Relaxed structures from a DFT study of Mg on Si's site at the Si core of the basal 90° Shockley partial in SiC (P63mc)

They can include metastable forms and reference structures, such as a clean host or a free molecule. Learned potentials proposed many of the starting structures, and made any amorphous part.

The defect in the dipole's cell (C448MgSi447, charge -1, net moment 1 μB), relaxed in r2SCAN:
896
Lattice="19.5304 -20.1947 -1.4829 17.7455 20.1947 1.5496 0 0 12.3107" pbc="T T T"
C 7.012 -2.978 -0.083
Si 5.333 -2.253 -0.1
C 19.1 -17.971 -0.024
Si 20.896 -17.347 -0.028
C 20.982 -15.452 -0.005
C 15.688 -15.425 -0.001
Si 17.457 -14.805 0.001
Si 22.773 -14.828 -0.001
C 17.499 -12.908 0.019
C 22.814 -12.922 0.024
Si 15.735 -12.277 0.02
Si 21.04 -12.287 0.023
Si 26.388 -12.315 0.046
C 10.428 -10.411 0.028
C 15.736 -10.395 0.037
C 21.052 -10.391 0.04
Si 13.962 -9.779 0.037
Si 19.272 -9.761 0.042
Si 24.62 -9.748 0.047
C 8.648 -7.948 0.007
Si 10.421 -7.356 0.039
C 31.819 -5.337 0.03
Si 6.935 -4.851 -0.031
Si 28.195 -4.576 0.042
C 33.739 -2.816 0.004
C 28.199 -2.617 0.021
Si 31.963 -2.159 -0.004
C 26.399 -10.399 0.05
C 13.942 -7.899 0.053
C 19.252 -7.863 0.059
C 24.617 -7.831 0.059
C 29.974 -7.832 0.052
Si 15.697 -7.259 0.06
Si 21.024 -7.23 0.062
Si 26.403 -7.177 0.061
C 10.413 -5.506 0.062
C 15.646 -5.374 0.083
C 20.972 -5.338 0.079
C 26.391 -5.259 0.071
Si 12.14 -4.819 0.084
Si 17.394 -4.728 0.085
Si 22.743 -4.69 0.083
C 12.085 -2.933 0.13
C 17.279 -2.835 0.106
C 22.629 -2.797 0.105
Si 15.484 -2.219 0.119
Si 20.802 -2.187 0.104
Si 26.293 -2.081 0.101
C 15.257 -0.334 0.146
C 20.586 -0.304 0.121
Si 18.777 0.323 0.118
Si 24.122 0.393 0.141
Si 10.321 -2.407 0.156
C 26.037 -0.183 0.198
Si 13.429 0.278 0.194
C 9.898 -0.574 0.452
C 8.31 -0.558 1.101
Si 7.891 -2.391 1.443
C 2.931 -0.318 1.419
Si 4.757 0.293 1.369
C 4.937 2.184 1.433
Si 6.776 2.767 1.44
Si 18.241 -17.334 1.52
C 23.656 -15.472 1.534
C 18.328 -15.441 1.537
Si 14.83 -14.778 1.539
Si 20.107 -14.813 1.538
Si 7.767 -7.348 1.539
C 7.78 -5.492 1.522
C 4.437 -2.875 1.451
C 31.032 -2.802 1.545
Si 2.712 -2.213 1.456
Si 34.668 -2.187 1.538
C 34.879 -0.293 1.508
Si 36.678 0.331 1.512
Si 31.427 0.357 1.501
C 31.583 2.265 1.528
Si 33.347 2.875 1.531
Si 28.175 3.044 1.538
C 6.819 4.675 1.495
Si 10.43 10.436 1.543
C 15.8 12.307 1.532
C 21.099 12.285 1.535
Si 17.583 12.932 1.53
Si 22.871 12.889 1.536
Si 12.244 12.966 1.529
C 17.644 14.824 1.51
C 22.908 14.765 1.513
Si 14.099 15.483 1.509
Si 19.434 15.453 1.504
C 19.555 17.349 1.474
Si 17.808 17.995 1.478
C 14.857 -12.892 1.557
C 20.151 -12.913 1.558
C 25.487 -12.946 1.577
Si 13.09 -12.271 1.559
Si 18.381 -12.284 1.56
Si 23.711 -12.295 1.568
C 13.088 -10.402 1.573
C 18.388 -10.394 1.577
C 23.725 -10.39 1.582
Si 11.313 -9.805 1.569
Si 16.613 -9.765 1.579
Si 21.943 -9.754 1.582
Si 27.292 -9.748 1.593
C 11.303 -7.942 1.579
C 16.589 -7.874 1.596
C 21.93 -7.849 1.598
C 27.297 -7.822 1.597
Si 13.055 -7.298 1.594
Si 18.353 -7.243 1.6
Si 23.711 -7.207 1.601
Si 29.083 -7.173 1.591
C 13.02 -5.423 1.619
C 18.297 -5.355 1.619
C 23.673 -5.306 1.615
C 29.101 -5.247 1.583
Si 9.543 -4.917 1.603
Si 14.754 -4.752 1.626
Si 20.057 -4.713 1.621
Si 30.939 -4.678 1.569
Si 25.458 -4.639 1.615
C 19.938 -2.821 1.639
C 25.375 -2.731 1.634
Si 18.13 -2.202 1.644
Si 23.513 -2.155 1.64
Si 29.258 -2.06 1.556
C 29.755 -0.308 1.564
Si 21.45 0.341 1.649
C 10.51 2.084 1.648
C 15.94 2.201 1.643
C 21.258 2.231 1.629
C 26.427 2.412 1.638
Si 12.304 2.768 1.645
Si 17.704 2.837 1.63
Si 22.998 2.878 1.63
C 12.237 4.671 1.602
C 17.615 4.726 1.604
C 22.925 4.763 1.601
C 28.169 4.9 1.572
Si 8.626 5.286 1.561
Si 14.021 5.33 1.6
Si 19.381 5.365 1.599
Si 24.669 5.434 1.592
Si 29.944 5.454 1.552
C 8.636 7.217 1.555
C 13.992 7.237 1.577
C 19.339 7.258 1.579
C 24.643 7.306 1.577
C 29.954 7.328 1.569
Si 12.204 7.863 1.569
Si 17.559 7.879 1.576
Si 22.87 7.896 1.576
Si 28.179 7.923 1.57
C 12.207 9.774 1.551
C 17.55 9.77 1.557
C 22.856 9.769 1.562
Si 15.776 10.406 1.551
Si 21.089 10.398 1.555
Si 26.397 10.383 1.567
C 9.558 -3.086 1.666
C 14.653 -2.859 1.656
Si 12.869 -2.26 1.678
C 17.924 -0.317 1.656
C 23.279 -0.273 1.667
Si 16.11 0.308 1.674
C 12.578 -0.377 1.76
Si 10.706 0.185 1.891
Si 26.683 0.581 1.873
Si 7.491 0.207 2.749
C 5.62 -0.359 2.88
Si 28.884 0.548 2.865
Si 6.934 -4.851 3.046
C 7.012 -2.978 2.995
Si 5.333 -2.253 2.977
C 32.287 -0.267 3.042
Si 2.07 0.321 2.967
C 7.684 2.105 2.969
C 2.239 2.213 2.989
Si 4.052 2.826 2.981
Si 5.928 5.332 3.035
C 20.289 14.808 3.048
Si 22.069 15.423 3.043
Si 16.777 15.465 3.046
C 16.898 17.362 3.023
C 19.104 -17.97 3.057
Si 20.898 -17.346 3.051
C 20.983 -15.451 3.073
C 15.688 -15.424 3.076
Si 17.459 -14.803 3.078
Si 22.774 -14.828 3.077
C 17.499 -12.908 3.096
C 22.814 -12.922 3.102
Si 15.734 -12.277 3.098
Si 21.04 -12.287 3.101
Si 26.388 -12.315 3.123
C 10.429 -10.409 3.107
C 15.736 -10.395 3.115
C 21.052 -10.391 3.118
C 26.399 -10.398 3.128
Si 13.963 -9.778 3.115
Si 19.272 -9.76 3.119
Si 24.619 -9.748 3.125
C 8.648 -7.948 3.084
C 13.942 -7.898 3.131
C 19.252 -7.863 3.136
C 24.616 -7.832 3.137
C 29.975 -7.831 3.131
Si 10.421 -7.355 3.117
Si 15.697 -7.259 3.138
Si 21.025 -7.23 3.139
Si 26.401 -7.177 3.138
C 10.413 -5.506 3.14
C 26.386 -5.258 3.148
C 31.819 -5.329 3.116
Si 28.186 -4.577 3.12
C 33.747 -2.818 3.087
C 28.176 -2.621 3.099
Si 31.978 -2.149 3.071
Si 34.053 0.346 3.059
C 34.208 2.24 3.068
C 29.008 2.407 3.069
Si 9.544 2.692 3.139
Si 30.766 2.943 3.065
C 9.527 4.625 3.118
C 14.936 4.709 3.144
C 20.277 4.738 3.141
C 25.542 4.844 3.137
C 30.812 4.822 3.088
Si 11.32 5.295 3.131
Si 16.71 5.353 3.139
Si 22.033 5.383 3.136
Si 27.298 5.482 3.105
C 11.31 7.218 3.11
C 16.671 7.251 3.117
C 21.995 7.27 3.118
C 27.29 7.343 3.112
Si 9.53 7.864 3.094
Si 14.885 7.871 3.113
Si 20.22 7.884 3.115
Si 25.518 7.919 3.115
C 9.537 9.785 3.083
C 14.883 9.769 3.093
C 20.207 9.768 3.097
C 25.509 9.78 3.107
Si 13.105 10.414 3.088
Si 18.438 10.404 3.092
Si 23.737 10.389 3.098
C 13.128 12.322 3.073
C 18.457 12.299 3.072
C 23.738 12.263 3.08
Si 14.919 12.943 3.069
Si 20.233 12.92 3.07
C 14.978 14.837 3.051
C 15.646 -5.374 3.16
C 20.972 -5.337 3.156
Si 12.14 -4.818 3.162
Si 17.394 -4.728 3.162
Si 22.744 -4.69 3.158
C 12.085 -2.933 3.208
C 17.279 -2.835 3.182
C 22.631 -2.795 3.174
Si 10.321 -2.407 3.234
Si 15.484 -2.219 3.196
Si 20.803 -2.187 3.176
Si 26.247 -2.077 3.189
C 15.256 -0.334 3.222
C 20.594 -0.302 3.184
Si 18.78 0.323 3.187
Si 24.072 0.373 3.241
C 13.246 2.17 3.196
C 18.609 2.215 3.171
C 23.868 2.263 3.177
Si 15.02 2.817 3.178
Si 20.361 2.851 3.164
Si 25.571 2.982 3.168
C 25.865 -0.219 3.335
Si 13.429 0.278 3.271
C 9.898 -0.574 3.53
C 8.31 -0.558 4.179
Si 4.757 0.293 4.448
C 4.438 -2.874 4.529
Si 7.891 -2.391 4.52
Si 2.712 -2.213 4.534
C 2.931 -0.318 4.497
C 29.617 -0.18 4.465
Si 31.415 0.383 4.543
C 4.937 2.184 4.511
Si 6.776 2.767 4.518
C 18.007 19.891 4.534
Si 18.239 -17.335 4.598
C 23.656 -15.472 4.612
C 18.326 -15.441 4.614
Si 14.829 -14.779 4.618
Si 20.106 -14.814 4.616
C 14.855 -12.893 4.635
C 20.15 -12.913 4.636
Si 13.089 -12.273 4.637
Si 18.381 -12.284 4.638
Si 23.711 -12.296 4.646
Si 11.314 -9.804 4.647
Si 7.767 -7.348 4.617
C 7.78 -5.492 4.6
Si 30.926 -4.658 4.647
C 31 -2.758 4.622
Si 34.673 -2.185 4.618
Si 29.209 -2.038 4.599
C 34.897 -0.293 4.6
Si 36.688 0.332 4.597
C 31.586 2.277 4.602
Si 33.356 2.879 4.607
Si 28.168 3.026 4.617
C 6.819 4.676 4.573
C 28.174 4.878 4.632
Si 8.626 5.286 4.639
Si 29.946 5.452 4.629
C 8.636 7.217 4.633
C 29.952 7.325 4.645
Si 12.204 7.863 4.647
Si 28.178 7.927 4.649
C 12.207 9.774 4.629
C 17.55 9.77 4.634
C 22.855 9.77 4.64
Si 10.43 10.437 4.622
Si 15.776 10.407 4.629
Si 21.088 10.399 4.633
Si 26.397 10.384 4.645
C 15.8 12.307 4.611
C 21.099 12.285 4.613
Si 17.583 12.932 4.608
Si 22.871 12.889 4.614
Si 12.244 12.97 4.612
C 17.645 14.823 4.588
C 22.908 14.766 4.591
Si 14.102 15.483 4.589
Si 19.434 15.453 4.582
C 19.556 17.349 4.553
Si 17.81 17.995 4.557
C 25.487 -12.946 4.655
C 13.088 -10.404 4.65
C 18.388 -10.394 4.655
C 23.725 -10.39 4.66
Si 16.613 -9.766 4.657
Si 21.942 -9.755 4.66
Si 27.291 -9.747 4.67
C 11.303 -7.941 4.657
C 16.589 -7.874 4.674
C 21.928 -7.851 4.676
C 27.297 -7.821 4.675
Si 13.055 -7.297 4.671
Si 18.353 -7.243 4.678
Si 23.708 -7.209 4.678
Si 29.082 -7.171 4.668
C 13.021 -5.423 4.697
C 18.297 -5.354 4.696
C 23.666 -5.311 4.693
C 29.096 -5.242 4.659
Si 9.543 -4.916 4.68
Si 14.754 -4.752 4.704
Si 20.057 -4.713 4.698
Si 25.449 -4.645 4.694
C 9.558 -3.086 4.744
C 14.654 -2.858 4.734
C 19.938 -2.82 4.713
C 25.352 -2.747 4.718
Si 18.13 -2.201 4.719
Si 23.493 -2.155 4.721
C 17.923 -0.316 4.728
Si 16.11 0.309 4.749
Si 21.421 0.34 4.732
C 10.51 2.084 4.726
C 15.939 2.201 4.72
C 21.246 2.231 4.708
C 26.427 2.395 4.706
Si 12.305 2.768 4.722
Si 17.702 2.837 4.707
Si 22.985 2.879 4.706
C 12.237 4.671 4.68
C 17.615 4.726 4.681
C 22.918 4.765 4.68
Si 14.021 5.33 4.677
Si 19.38 5.365 4.676
Si 24.661 5.438 4.67
C 13.992 7.237 4.654
C 19.339 7.258 4.656
C 24.639 7.308 4.656
Si 17.559 7.879 4.653
Si 22.868 7.898 4.654
Si 12.87 -2.26 4.756
C 12.579 -0.377 4.838
C 23.216 -0.278 4.755
Si 26.629 0.548 4.936
Si 10.706 0.185 4.969
Si 7.491 0.207 5.827
Si 28.823 0.56 5.943
C 5.62 -0.359 5.957
Si 2.072 0.321 6.048
C 7.685 2.105 6.047
C 19.099 -17.97 6.135
Si 20.895 -17.347 6.129
Si 6.935 -4.851 6.124
C 7.012 -2.978 6.073
Si 5.333 -2.253 6.055
C 32.236 -0.262 6.098
Si 34.032 0.347 6.127
C 2.24 2.213 6.068
C 34.203 2.239 6.146
C 29 2.408 6.142
Si 4.053 2.826 6.059
Si 30.761 2.943 6.144
Si 5.928 5.332 6.113
Si 14.92 12.944 6.148
Si 20.233 12.92 6.148
C 14.979 14.837 6.132
C 20.289 14.808 6.126
Si 22.07 15.424 6.121
Si 16.779 15.465 6.125
C 16.9 17.361 6.103
C 20.981 -15.452 6.151
C 15.684 -15.425 6.154
Si 17.456 -14.804 6.156
Si 22.773 -14.828 6.155
C 17.497 -12.909 6.174
C 22.813 -12.922 6.179
Si 15.733 -12.279 6.177
Si 21.039 -12.288 6.179
Si 26.388 -12.315 6.201
C 10.429 -10.411 6.182
C 15.736 -10.396 6.192
C 21.052 -10.392 6.195
C 26.399 -10.398 6.206
Si 13.963 -9.78 6.193
Si 19.271 -9.761 6.197
Si 24.619 -9.748 6.203
C 8.648 -7.948 6.162
C 13.942 -7.899 6.208
C 19.251 -7.864 6.214
C 24.615 -7.832 6.215
C 29.974 -7.829 6.208
Si 10.421 -7.356 6.195
Si 15.697 -7.259 6.216
Si 21.023 -7.231 6.217
Si 26.401 -7.178 6.216
C 10.413 -5.506 6.218
C 15.647 -5.374 6.238
C 20.968 -5.339 6.233
C 26.384 -5.26 6.225
C 31.813 -5.318 6.19
Si 12.14 -4.818 6.239
Si 17.395 -4.727 6.24
Si 22.739 -4.693 6.236
Si 28.181 -4.572 6.193
C 33.736 -2.812 6.161
C 28.165 -2.602 6.165
Si 31.963 -2.147 6.152
C 18.602 2.215 6.249
C 23.858 2.263 6.249
Si 9.544 2.692 6.216
Si 20.354 2.853 6.242
Si 25.564 2.975 6.237
C 9.527 4.625 6.196
C 14.936 4.709 6.222
C 20.273 4.739 6.219
C 25.54 4.839 6.208
C 30.809 4.82 6.164
Si 11.32 5.295 6.209
Si 16.711 5.352 6.217
Si 22.028 5.385 6.214
Si 27.299 5.469 6.178
C 11.31 7.218 6.187
C 16.672 7.251 6.195
C 21.993 7.271 6.196
C 27.292 7.332 6.185
Si 9.53 7.864 6.172
Si 14.885 7.871 6.19
Si 20.219 7.885 6.193
Si 25.519 7.917 6.191
C 9.537 9.785 6.161
C 14.883 9.77 6.171
C 20.206 9.769 6.175
C 25.51 9.778 6.184
Si 13.105 10.414 6.166
Si 18.437 10.404 6.17
Si 23.737 10.388 6.176
C 13.128 12.323 6.152
C 18.457 12.299 6.15
C 23.739 12.262 6.158
C 12.085 -2.933 6.286
C 17.281 -2.833 6.26
C 22.618 -2.8 6.254
Si 10.322 -2.407 6.311
Si 15.485 -2.219 6.274
Si 20.794 -2.186 6.255
Si 26.221 -2.076 6.263
C 15.259 -0.333 6.3
C 20.565 -0.303 6.264
Si 13.43 0.278 6.349
Si 18.767 0.323 6.266
Si 24.028 0.37 6.311
C 13.246 2.17 6.273
Si 15.021 2.817 6.255
C 25.805 -0.227 6.397
C 9.899 -0.574 6.608
C 8.31 -0.558 7.257
C 29.596 -0.185 7.496
Si 4.758 0.293 7.526
C 4.438 -2.875 7.606
Si 7.891 -2.391 7.598
Si 2.713 -2.213 7.612
C 2.933 -0.318 7.576
Si 31.389 0.383 7.621
C 4.937 2.184 7.589
Si 6.776 2.767 7.596
C 19.556 17.349 7.631
Si 17.811 17.996 7.636
C 18.011 19.891 7.617
Si 18.232 -17.336 7.677
C 23.655 -15.472 7.69
C 18.324 -15.443 7.692
Si 14.824 -14.783 7.697
Si 20.105 -14.814 7.694
C 14.854 -12.895 7.713
C 20.149 -12.914 7.714
C 25.487 -12.947 7.732
Si 13.088 -12.275 7.715
Si 18.38 -12.285 7.716
Si 23.711 -12.296 7.723
C 13.088 -10.405 7.727
C 18.388 -10.394 7.733
C 23.724 -10.391 7.737
Si 11.313 -9.806 7.725
Si 16.613 -9.766 7.734
Si 21.941 -9.756 7.738
Si 27.291 -9.748 7.748
C 11.303 -7.943 7.734
Si 7.767 -7.349 7.695
Si 13.055 -7.298 7.749
Si 29.08 -7.171 7.745
C 7.78 -5.493 7.678
C 29.092 -5.241 7.733
Si 30.922 -4.656 7.726
C 30.991 -2.758 7.701
Si 34.664 -2.184 7.696
Si 29.198 -2.038 7.674
C 34.875 -0.291 7.671
Si 36.677 0.332 7.673
C 31.577 2.275 7.677
Si 33.349 2.878 7.687
Si 28.16 3.019 7.701
C 6.819 4.675 7.651
C 28.172 4.872 7.707
Si 8.626 5.286 7.716
Si 24.66 5.438 7.744
Si 29.943 5.448 7.709
C 8.635 7.217 7.71
C 13.992 7.237 7.732
C 19.339 7.258 7.735
C 24.639 7.308 7.731
C 29.951 7.322 7.723
Si 12.204 7.863 7.724
Si 17.559 7.879 7.731
Si 22.868 7.898 7.732
Si 28.178 7.923 7.724
C 12.206 9.774 7.707
C 17.55 9.77 7.712
C 22.855 9.77 7.717
Si 10.43 10.437 7.699
Si 15.776 10.407 7.707
Si 21.088 10.399 7.711
Si 26.398 10.382 7.723
C 15.801 12.307 7.689
C 21.099 12.285 7.691
Si 17.584 12.932 7.686
Si 22.871 12.889 7.692
Si 12.242 12.975 7.687
C 17.646 14.824 7.667
C 22.909 14.765 7.669
Si 14.098 15.487 7.666
Si 19.434 15.453 7.66
C 16.589 -7.874 7.752
C 21.927 -7.852 7.753
C 27.296 -7.822 7.752
Si 18.353 -7.243 7.756
Si 23.706 -7.211 7.756
C 13.021 -5.423 7.774
C 18.297 -5.354 7.775
C 23.663 -5.313 7.771
Si 9.543 -4.917 7.758
Si 14.754 -4.752 7.781
Si 20.057 -4.712 7.777
Si 25.444 -4.651 7.771
C 9.558 -3.086 7.822
C 14.654 -2.858 7.811
C 19.938 -2.819 7.796
C 25.339 -2.757 7.792
Si 12.87 -2.26 7.834
Si 18.13 -2.2 7.8
Si 23.48 -2.156 7.796
C 17.923 -0.315 7.813
C 23.175 -0.281 7.823
Si 16.11 0.309 7.83
Si 21.398 0.339 7.806
C 10.511 2.085 7.803
C 15.939 2.201 7.799
C 21.24 2.232 7.784
C 26.418 2.393 7.771
Si 12.305 2.768 7.8
Si 17.702 2.837 7.787
Si 22.979 2.882 7.778
C 12.237 4.671 7.757
C 17.615 4.726 7.76
C 22.916 4.766 7.755
Si 14.021 5.33 7.755
Si 19.38 5.365 7.755
C 12.58 -0.377 7.916
Si 10.707 0.185 8.046
Si 26.599 0.535 7.96
Si 7.492 0.207 8.905
C 5.621 -0.359 9.035
Si 28.785 0.525 9.021
Si 5.333 -2.253 9.133
Si 2.069 0.321 9.123
C 7.685 2.105 9.124
C 2.238 2.212 9.145
Si 4.052 2.825 9.137
C 19.098 -17.971 9.211
Si 20.894 -17.347 9.206
C 20.981 -15.452 9.228
C 15.682 -15.428 9.232
Si 17.453 -14.807 9.234
Si 22.772 -14.828 9.233
C 8.648 -7.949 9.239
Si 6.935 -4.851 9.202
C 7.012 -2.978 9.15
C 33.731 -2.811 9.237
C 28.147 -2.623 9.232
Si 31.953 -2.144 9.236
C 32.217 -0.258 9.179
Si 34.016 0.348 9.206
C 34.194 2.239 9.225
C 28.99 2.384 9.217
Si 30.747 2.932 9.225
C 30.804 4.813 9.242
Si 5.928 5.332 9.191
Si 9.53 7.864 9.25
C 9.536 9.785 9.238
C 14.882 9.77 9.249
Si 13.105 10.415 9.243
Si 18.438 10.404 9.248
C 13.128 12.325 9.227
C 18.458 12.299 9.228
C 23.739 12.262 9.236
Si 14.919 12.945 9.224
Si 20.234 12.919 9.226
C 14.976 14.84 9.207
C 20.29 14.808 9.204
Si 22.07 15.423 9.199
Si 16.777 15.466 9.202
C 16.895 17.363 9.179
C 17.497 -12.91 9.251
C 22.813 -12.922 9.257
Si 15.733 -12.278 9.254
Si 21.039 -12.288 9.256
Si 26.388 -12.315 9.278
C 10.428 -10.412 9.26
C 15.736 -10.396 9.269
C 21.052 -10.392 9.273
C 26.398 -10.399 9.283
Si 13.962 -9.78 9.27
Si 19.272 -9.761 9.275
Si 24.618 -9.749 9.28
C 13.942 -7.899 9.286
C 19.251 -7.863 9.292
C 24.614 -7.834 9.292
C 29.973 -7.83 9.284
Si 10.421 -7.356 9.272
Si 15.697 -7.259 9.293
Si 21.024 -7.23 9.295
Si 26.398 -7.18 9.294
C 10.413 -5.506 9.295
C 15.646 -5.374 9.316
C 20.97 -5.338 9.312
C 26.379 -5.264 9.303
C 31.813 -5.323 9.264
Si 12.14 -4.819 9.317
Si 17.395 -4.727 9.318
Si 22.742 -4.691 9.317
Si 28.174 -4.579 9.268
C 17.28 -2.834 9.339
C 22.625 -2.796 9.341
Si 20.798 -2.185 9.338
Si 26.215 -2.088 9.325
C 18.605 2.215 9.33
C 23.854 2.265 9.318
Si 9.544 2.692 9.294
Si 15.021 2.817 9.334
Si 20.358 2.852 9.323
Si 25.56 2.986 9.298
C 9.527 4.625 9.273
C 14.936 4.709 9.3
C 20.275 4.739 9.299
C 25.538 4.844 9.281
Si 11.32 5.295 9.287
Si 16.71 5.353 9.295
Si 22.031 5.384 9.293
Si 27.3 5.47 9.255
C 11.31 7.218 9.265
C 16.671 7.251 9.273
C 21.995 7.27 9.274
C 27.291 7.334 9.259
Si 14.885 7.872 9.268
Si 20.22 7.884 9.271
Si 25.519 7.916 9.268
C 20.207 9.768 9.253
C 25.51 9.778 9.262
Si 23.737 10.388 9.254
C 12.085 -2.933 9.363
Si 10.322 -2.407 9.389
Si 15.485 -2.219 9.352
C 15.258 -0.334 9.379
C 20.579 -0.301 9.357
C 25.734 -0.247 9.399
Si 13.43 0.278 9.427
Si 18.773 0.323 9.352
Si 23.993 0.371 9.36
C 13.246 2.17 9.352
C 9.899 -0.574 9.685
C 8.31 -0.558 10.335
C 29.592 -0.287 10.463
Si 4.757 0.293 10.603
C 4.438 -2.874 10.684
Si 7.891 -2.391 10.676
Si 2.712 -2.213 10.689
Si 29.207 -2.059 10.726
C 2.931 -0.318 10.652
C 34.874 -0.293 10.743
Si 36.675 0.331 10.748
Si 31.337 0.378 10.707
C 4.937 2.183 10.667
Si 6.776 2.767 10.673
C 6.819 4.675 10.728
C 17.645 14.824 10.743
C 22.909 14.765 10.746
Si 14.096 15.487 10.742
Si 19.434 15.453 10.737
C 19.555 17.35 10.708
Si 17.808 17.996 10.712
C 18.005 19.891 10.691
Si 18.233 -17.337 10.752
C 23.655 -15.472 10.767
C 18.324 -15.443 10.769
Si 14.825 -14.779 10.775
Si 20.105 -14.815 10.771
C 14.858 -12.891 10.791
C 20.15 -12.914 10.791
C 25.487 -12.947 10.81
Si 13.09 -12.273 10.792
Si 18.38 -12.285 10.793
Si 23.711 -12.296 10.801
C 13.088 -10.404 10.805
C 18.388 -10.394 10.81
C 23.725 -10.391 10.816
Si 11.313 -9.806 10.802
Si 16.613 -9.765 10.812
Si 21.942 -9.755 10.816
Si 27.291 -9.748 10.826
C 11.303 -7.943 10.811
C 16.589 -7.874 10.829
C 21.929 -7.85 10.831
C 27.296 -7.823 10.83
Si 7.767 -7.349 10.772
Si 13.055 -7.298 10.826
Si 18.353 -7.243 10.833
Si 23.709 -7.208 10.834
Si 29.081 -7.172 10.822
C 7.78 -5.493 10.755
C 29.094 -5.244 10.81
Si 9.543 -4.917 10.835
Si 30.928 -4.668 10.804
C 31.003 -2.78 10.78
Si 34.664 -2.186 10.771
Si 26.534 0.562 10.84
C 31.558 2.27 10.762
C 26.414 2.403 10.832
Si 33.333 2.873 10.767
Si 28.176 3.002 10.796
C 12.237 4.671 10.835
C 17.615 4.726 10.838
C 22.922 4.764 10.835
C 28.168 4.872 10.777
Si 8.626 5.286 10.794
Si 14.021 5.33 10.833
Si 19.381 5.365 10.833
Si 24.668 5.434 10.825
Si 29.941 5.443 10.79
C 8.635 7.217 10.788
C 13.992 7.237 10.81
C 19.339 7.258 10.813
C 24.642 7.305 10.811
C 29.952 7.32 10.8
Si 12.204 7.863 10.801
Si 17.559 7.879 10.809
Si 22.87 7.896 10.81
Si 28.179 7.921 10.801
C 12.206 9.774 10.783
C 17.551 9.77 10.79
C 22.856 9.769 10.795
Si 10.429 10.437 10.776
Si 15.776 10.407 10.784
Si 21.089 10.398 10.789
Si 26.398 10.382 10.8
C 15.801 12.308 10.766
C 21.1 12.285 10.768
Si 17.584 12.932 10.763
Si 22.871 12.889 10.769
Si 12.242 12.973 10.763
C 13.02 -5.423 10.852
C 18.297 -5.354 10.853
C 23.669 -5.309 10.85
Si 14.754 -4.752 10.859
Si 20.057 -4.713 10.855
Si 25.453 -4.644 10.854
C 9.558 -3.086 10.899
C 14.653 -2.859 10.889
C 19.938 -2.82 10.875
C 25.365 -2.739 10.884
Si 12.869 -2.26 10.912
Si 18.13 -2.201 10.879
Si 23.501 -2.154 10.883
C 17.923 -0.316 10.893
C 23.236 -0.273 10.929
Si 16.11 0.309 10.909
Si 21.429 0.34 10.901
C 10.51 2.084 10.881
C 15.94 2.201 10.878
C 21.253 2.231 10.866
Si 12.304 2.768 10.878
Si 17.703 2.837 10.865
Si 22.992 2.88 10.859
C 12.579 -0.377 10.993
Si 10.706 0.185 11.124
Si 7.491 0.207 11.982
C 5.62 -0.359 12.112
C 32.22 -0.271 12.246
Si 2.069 0.32 12.2
Mg 28.775 0.414 12.238
C 7.685 2.105 12.202
C 2.239 2.212 12.222
Si 4.052 2.825 12.214
Si 34.016 0.344 12.276
C 34.196 2.236 12.299
C 28.971 2.482 12.327
Si 30.72 2.93 12.313
C 30.814 4.822 12.325
Si 5.928 5.332 12.268
Si 27.309 5.469 12.334
C 11.31 7.218 12.342
C 27.294 7.334 12.339
Si 9.53 7.864 12.327
Si 14.885 7.871 12.346
Si 20.221 7.884 12.348
Si 25.522 7.915 12.346
C 9.537 9.785 12.316
C 14.883 9.769 12.326
C 20.207 9.768 12.33
C 25.51 9.777 12.34
Si 13.105 10.413 12.319
Si 18.438 10.404 12.325
Si 23.738 10.388 12.332
C 13.128 12.321 12.303
C 18.458 12.299 12.305
C 23.739 12.262 12.313
Si 14.919 12.944 12.301
Si 20.233 12.919 12.303
C 14.977 14.838 12.283
C 20.289 14.808 12.281
Si 22.069 15.423 12.276
Si 16.776 15.466 12.278
C 16.895 17.363 12.255
C 13.246 2.17 12.429
C 18.609 2.215 12.407
C 23.879 2.268 12.402
Si 9.544 2.692 12.372
Si 15.021 2.817 12.411
Si 20.362 2.852 12.4
Si 25.584 2.975 12.395
C 9.527 4.625 12.351
C 14.936 4.709 12.378
C 20.277 4.739 12.376
C 25.55 4.837 12.364
Si 11.32 5.295 12.364
Si 16.71 5.353 12.372
Si 22.034 5.383 12.371
C 16.671 7.251 12.351
C 21.996 7.269 12.352
C 18.006 19.891 13.766
